First-principles data

1. Al(CH3)3* → Al(CH3)2* + CH3* on Al/Ir-terminated IrAl(110) with 15.6 Ir/nm² preadsorbed, simulation cell of 1.02 nm² in the surface plane: optB88-vdW//rev-vdW-DF2 (remark: the same calculation in rev-vdW-DF2 missed its lab check on clean surfaces' barriers; an adsorbed state may be short-lived; no saddle, as the path falls straight to the products; a reactant or product has no intact minimum) E_max(proposed path) − E(separately adsorbed products) 0.31 eV
2. reaction AlH(CH3)2* → AlH(CH3)* + CH3* on Al-terminated γ-TiAl(110) precovered with 3.7 CH3CH(CH3)O per nm², simulation cell of 1.37 nm² in the surface plane: rev-vdW-DF2 (remark: this method missed its lab check on clean surfaces' barriers; the layer rearranges into a higher form than its reference, and a lower one may exist; the search may have missed a lower arrangement of the layer; the barrier may be far too high, as the top wasn't joined to the reactant; no saddle, as the path falls straight to the products; further bonds break past the saddle) E_max(proposed path) − E(separately adsorbed products) 1.44 eV
3. the reaction H2O2* → 2 OH* on Mo(110) precovered with 3.6 PF3 per nm², 1.12 nm² cell: rev-vdW-DF2 (remark: this method missed its lab check on clean surfaces' barriers; a lower path, on which other bonds change too, may exist; no saddle, as the path falls straight to the products; a reactant or product has no intact minimum) E_max(proposed path) − E(separately adsorbed products) 5.58 eV, maximum energy along the proposed reaction path, relative to the gas-phase reactant -1.01 eV
4. the reaction SiH2Cl2* → SiH2Cl* + Cl* on Si-terminated TaSi2(10-12) precovered with 7.9 CH3 per nm², 1.53 nm² cell: rev-vdW-DF2 (remark: this method missed its lab check on clean surfaces' barriers; the surface itself rearranges; the layer has a lower arrangement that the search missed; the layer rearranges into a higher form than its reference, and a lower one may exist; the barrier may be far too high, as the top wasn't joined to the reactant; no saddle, as the path falls straight to the products; further bonds break past the saddle) E_max(proposed path) − E(separately adsorbed products) 3.07 eV
5. the reaction O3* → O2* + O* on Rh(211) precovered with 2.8 CH2CHCH2 per nm², 1.07 nm² cell: rev-vdW-DF2 (remark: this method missed its lab check on clean surfaces' barriers; the layer rearranges into a higher form than its reference, and a lower one may exist; no saddle, as the path falls straight to the products; the top lies below the separated reactants or products) E_max(proposed path) − E(separately adsorbed products) 2.47 eV, maximum energy along the proposed reaction path, relative to the gas-phase reactant -2.77 eV
6. decomposition of Al(CH3)3* to Al(CH3)2* + CH3* on the (110) face of CoAl terminated by both aluminum and cobalt and carrying 14.3 Al adatoms per square nanometer, simulation cell of 0.91 nm² in the surface plane: RPBE//rev-vdW-DF2 (remark: an adsorbed state may be short-lived; no saddle, as the path falls straight to the products; DFT didn't follow the whole path; the top lies below the separated reactants or products) E_max(proposed path) − E(separately adsorbed products) 0.34 eV